bare C54-TiSi2(001), surface Si atom (bonded to 4 Ti, and to Si of the adsorbate; 0.1 Å above the adsorbate-free surface's top heavy atom) beside reacted SiMe3(OMe) (split into C3H9Si (on Si and Ti) and CH3O (on Ti)), coverage 0.64 per nm² by r2SCAN+rVV10 (remark: the thin slab distorts; the surface is metastable, as it has a lower form; other products may be lower) → shortest bond length Si-Ti 2.60 Å, longest bond length Si-Ti 2.80 Å, bond length Si-Si (to the adsorbate) 2.44 Å